Al(C2H5)2F adsorbed on the Al/Ir-terminated IrAl(110) surface by rev-vdW-DF2 (remark: this method missed its lab check on binding energies) -> harmonic Gibbs free energy of adsorption at 10 Pa and 200 °C -0.73 eV, harmonic Gibbs free energy of adsorption at 10 Pa and 300 °C -0.42 eV, harmonic Gibbs free energy of adsorption at 10 Pa and 400 °C -0.11 eV
SiCl3N(CH3)2 adsorbed on Si-terminated IrSi(011) (axes b < a < c) by rev-vdW-DF2 (remark: this method missed its lab check on binding energies) -> harmonic Gibbs free energy of adsorption at 10 Pa and 200 °C 0.41 eV, harmonic Gibbs free energy of adsorption at 10 Pa and 300 °C 0.70 eV, harmonic Gibbs free energy of adsorption at 10 Pa and 400 °C 0.99 eV
CH3NH2 adsorbed on Si-terminated PtSi(011) (axes b < a < c) by optB88-vdW//rev-vdW-DF2 (remark: the same calculation in rev-vdW-DF2 missed its lab check on binding energies) -> harmonic Gibbs free energy of adsorption at 10 Pa and 200 °C -0.21 eV, harmonic Gibbs free energy of adsorption at 10 Pa and 300 °C 0.03 eV, harmonic Gibbs free energy of adsorption at 10 Pa and 400 °C 0.28 eV
Mo(CO)6 adsorbed on the Si-terminated (112) surface of tetragonal MoSi2 by optB88-vdW//rev-vdW-DF2 (remark: the same calculation in rev-vdW-DF2 missed its lab check on binding energies; some starts fell apart, so it may be short-lived) -> harmonic Gibbs free energy of adsorption at 10 Pa and 200 °C 0.77 eV, harmonic Gibbs free energy of adsorption at 10 Pa and 300 °C 1.06 eV, harmonic Gibbs free energy of adsorption at 10 Pa and 400 °C 1.35 eV
C2H2 adsorbed on the Al/Sc-terminated Al3Sc(111) surface by optB88-vdW//rev-vdW-DF2 (remark: the same calculation in rev-vdW-DF2 missed its lab check on binding energies) -> harmonic Gibbs free energy of adsorption at 10 Pa and 200 °C -1.12 eV, harmonic Gibbs free energy of adsorption at 10 Pa and 300 °C -0.87 eV, harmonic Gibbs free energy of adsorption at 10 Pa and 400 °C -0.61 eV
SiO(ads) on Mo(321) by rev-vdW-DF2 (remark: this method missed its lab check on binding energies) -> harmonic Gibbs free energy of adsorption at 10 Pa and 200 °C -3.24 eV, harmonic Gibbs free energy of adsorption at 10 Pa and 300 °C -2.98 eV, harmonic Gibbs free energy of adsorption at 10 Pa and 400 °C -2.74 eV
SiI2 adsorbed on the Co/Si-terminated CoSi2(110) surface by optB88-vdW//rev-vdW-DF2 (remark: the same calculation in rev-vdW-DF2 missed its lab check on binding energies; an adsorbate has partly split) -> harmonic Gibbs free energy of adsorption at 10 Pa and 200 °C -1.23 eV, harmonic Gibbs free energy of adsorption at 10 Pa and 300 °C -0.96 eV, harmonic Gibbs free energy of adsorption at 10 Pa and 400 °C -0.70 eV
cyclo-CH(CH2CH3)CH2CH2CH2CH2CH2 adsorbed on Ru(10-15) by rev-vdW-DF2 (remark: this method missed its lab check on binding energies) -> harmonic Gibbs free energy of adsorption at 10 Pa and 200 °C 0.09 eV, harmonic Gibbs free energy of adsorption at 10 Pa and 300 °C 0.35 eV, harmonic Gibbs free energy of adsorption at 10 Pa and 400 °C 0.62 eV
SiHCl3 adsorbed on C49 TiSi2(021) with Si termination (a < c < b setting) by rev-vdW-DF2 (remark: this method missed its lab check on binding energies) -> harmonic Gibbs free energy of adsorption at 10 Pa and 200 °C 0.85 eV, harmonic Gibbs free energy of adsorption at 10 Pa and 300 °C 1.08 eV, harmonic Gibbs free energy of adsorption at 10 Pa and 400 °C 1.31 eV
vtms adsorbed on Al-terminated θ-CuAl2(001), vtms: vinyltrimethylsilane, SiC5H12 by rev-vdW-DF2 (remark: this method missed its lab check on binding energies) -> harmonic Gibbs free energy of adsorption at 10 Pa and 200 °C -0.10 eV, harmonic Gibbs free energy of adsorption at 10 Pa and 300 °C 0.18 eV, harmonic Gibbs free energy of adsorption at 10 Pa and 400 °C 0.47 eV
CH3CHO adsorbed on Al-terminated RuAl(100) by RPBE//rev-vdW-DF2 (remark: the same calculation in rev-vdW-DF2 missed its lab check on binding energies) -> harmonic Gibbs free energy of adsorption at 10 Pa and 200 °C 0.29 eV, harmonic Gibbs free energy of adsorption at 10 Pa and 300 °C 0.56 eV, harmonic Gibbs free energy of adsorption at 10 Pa and 400 °C 0.82 eV
AlCl3 adsorbed on Al-terminated γ-TiAl(110) by rev-vdW-DF2 (remark: this method missed its lab check on binding energies) -> harmonic Gibbs free energy of adsorption at 10 Pa and 200 °C -0.75 eV, harmonic Gibbs free energy of adsorption at 10 Pa and 300 °C -0.50 eV, harmonic Gibbs free energy of adsorption at 10 Pa and 400 °C -0.25 eV